Calculated properties

Crystal  Symmetry  Case  Functional  Remark  Defect formation enthalpy ΔH_f [eV]
La₂PtAl₃  R3̄m  neutral point defect V_La, 24-atom cell, from the pure elements  DFT (r2SCAN)  -  2.41
RuCo₂CuAl₄  R3̄m  neutral point defect V_Co, 32-atom cell, from the pure elements  hybrid DFT (HSE06)  doubtful: it includes the strain energy of another functional's geometry  0.17